Computed values

## gaseous Ir(hfac)(C2H4)2, name: bis(ethylene)(hexafluoroacetylacetonato)iridium
G0W0@ωB97X-D3(BJ)//ωB97X-D3(BJ) results
remark: not checked against measurements
ionisation energy of occupied level 1, counted from the highest, degenerate levels grouped: 7.9 eV
ionisation energy of occupied level 2, counted from the highest, degenerate levels grouped: 8.6 eV
ionisation energy of occupied level 3, counted from the highest, degenerate levels grouped: 9.2 eV
ionisation energy of occupied level 4, counted from the highest, degenerate levels grouped: 9.3 eV
ionisation energy of occupied level 5, counted from the highest, degenerate levels grouped: 10.2 eV
ionisation energy of occupied level 6, counted from the highest, degenerate levels grouped: 10.6 eV